## AgBGeO4 [I-4]
MS-PBEl results
remark: doubtful
hole conductivity effective mass (directional harmonic mean): 3.284 m_e